[transition-state theory on r²SCAN+rVV10 (no better than guessing on published processes)] bare Cu(111) versus amorphous HfO2 with 6.7 OH per nm², initial uptake of MoO2Cl2 with no inhibitor, precursor at 10 Pa (remark: this method missed its lab check on sticking probabilities; first steps on ideal surfaces, not a film's selectivity; one patch of a glass that a learned potential made; the limits are for a further step that takes 1 s or no time; this approach missed its lab check on selectivity): lower limit of log_10[R_uptake(Cu(111))/R_uptake(HfO2)] at 400 °C = -3.3, lower limit of log_10[R_uptake(Cu(111))/R_uptake(HfO2)] at 550 °C = -5.7, upper end of the range of log10(rate on Cu(111) / rate on HfO2) for uptake at 400 °C = 0.0, upper end of the range of log10(rate on Cu(111) / rate on HfO2) for uptake at 550 °C = 0.0